Compound & Symmetry & Case & Functional & Remark & Result \\
\hline
rutile GeO$_{2}$ & No. 136 & substitutional Ni impurity at the Ge site ($\mathrm{Ni_{Ge}}$), charge -1, spin 1/2, about D2h symmetry, nucleus: Ge with 6 O at 1.85 to 1.92 Å, 2.84 Å from the atom with the most spin, mean of 2 alike & PBEsol on HSE06 geometries & the isotropic part lacks core polarization & ⁷³Ge Fermi contact hyperfine interaction 1.96 MHz; b(⁷³Ge) (hyperfine tensor with A∥ = a + 2b) -0.11 MHz \\
reaction SiH$_{2}$I$_{2}$* → SiHI$_{2}$* + H* on Ni-terminated δ-Ni$_{2}$Si(100) (axes b < a < c) precovered with 5.7 I per nm² & - & surface cell area 1.05 nm² & RPBE//rev-vdW-DF2 & an adsorbed state may be short-lived; the reactant is unbound in this method, so this means little & intrinsic activation energy of the surface step, from the adsorbed reactant 0.26 eV \\
Ir(acac)3 adsorbed on Ir(111) precovered with 3.1 C2H5 per nm² & - & 1.61 nm² cell, acac: acetylacetonate & rev-vdW-DF2 & this method missed its lab check on clean surfaces & adsorption energy ΔE$_{ads}$ (exothermic negative) -1.31 eV; adsorption energy penalty vs. the clean surface (positive = weaker binding) 0.91 eV \\
zinc-blende GaP & F-43m & Au on Ga's site & HSE06 hybrid DFT & - & nearest-neighbor Au-P distance (charge state 0) 2.36 Å; off-center distance of the Au dopant, charge state 0 0.15 Å; nearest-neighbor Au-P distance (charge state -1) 2.38 Å; off-center distance of the Au dopant, charge state -1 0.07 Å; nearest-neighbor Au-P distance (charge state -2) 2.36 Å; off-center distance of the Au dopant, charge state -2 0.06 Å \\
the gas-phase dissociation CoCp(CO)(NCMe) → CoCp(CO) + MeCN & - & NCMe: acetonitrile & B2GP-PLYP-D3(BJ)//ωB97X-D3(BJ) & not checked against measurements; a ground state's spin is unsure & bond dissociation energy at 0 K 1.26 eV \\
As$_{2}$Se$_{3}$ in the amorphous state & - & one H2O molecule, site of lowest insertion energy in one supercell, nearest atom of the unperturbed glass 2.77 Å from its center, tightest contact H–Se 2.38 Å & r²SCAN on r²SCAN+rVV10 geometries & not checked against measurements; a learned potential made the glass & incorporation energy E$_{inc}$ (free-gas reference, negative means bound) -0.39 eV \\
elementary step H$_{2}$O* → OH* + H* on CH$_{2}$CHCHCH$_{2}$-covered Ru(0001) with 2.0 preadsorbed CH$_{2}$CHCHCH$_{2}$ per nm² & - & surface cell area 1.02 nm² & rev-vdW-DF2 & this method missed its lab check on clean surfaces' barriers; any barrier to entering the layer is left out & apparent activation energy relative to the gas-phase reactant 0.16 eV \\
TiAl & No. 123 & freestanding 3.01-nm-thick (111)-oriented thin film, hkl in the four-atom-cell setting, 13 atomic layers, 300 K, current along [1$\bar{1}$0], resolved by projection on atomic spheres & r2SCAN meta-GGA & magnetic here, unlike the bulk, perhaps spuriously; functionals differ widely on its moments & fraction of the ballistic conductance carried by layer 1 from the top (Al/Ti) 5.5 %; fraction of the ballistic conductance carried by layer 2 from the top (Al/Ti) 7.7 %; fraction of the ballistic conductance carried by layer 3 from the top (Al/Ti) 7.8 %; fraction of the ballistic conductance carried by layer 4 from the top (Al/Ti) 8.0 %; fraction of the ballistic conductance carried by layer 5 from the top (Al/Ti) 8.3 %; fraction of the ballistic conductance carried by layer 6 from the top (Al/Ti) 8.4 % \\